Within r²SCAN+rVV10, C10H18CuN6S2 (space group P-1) is found to have a mean Bader charge (Cu) of 0.85 e, a mean Bader charge (C) of 0.46 e, a mean Bader charge (N) of -0.96 e, a mean Bader charge (H) of 0.05 e and a mean Bader charge (S) of -0.28 e.
scandium bromide (ScBr<sub>3</sub>) (space group C2/m) was studied in r²SCAN+rVV10, where its mean Bader charge (Sc) equals 1.92 e and its mean Bader charge (Br) equals -0.64 e.